Computed values

orthorhombic Zn5Se2Te3 in Imm2
functional: HSE06
calculated energy gap: 1.9 eV

monoclinic AlAuS2 in P2/c
functional: HSE06
calculated energy gap: 1.3 eV

rhombohedral B4PAsSb2 in R3m
functional: HSE06
calculated energy gap: 1.1 eV

Al3ZnBa, thin (100)-oriented layer, ~13 Å thick
functional: HSE06
calculated energy gap: 0.0 eV

Cs2SnCl2I2 in I4/mmm, (100) surface, 5.5 Å film
functional: HSE06
calculated energy gap: 3.5 eV
measured: bulk Cs2SnCl2I2 (I4/mmm): optical gap 2.62 eV (powder, diffuse reflectance)

FeTeS in P2/m
functional: HSE12s
calculated energy gap: 0.0 eV

rhombohedral VTa2C2 (11-20) in R-3m, film thickness 9.2 Å
functional: HISS+SOC
calculated energy gap: 0.0 eV

rhombohedral Ag3RhCa4 (10-10) in R-3m, film thickness 5.8 Å
functional: HSEsol
calculated energy gap: 0.0 eV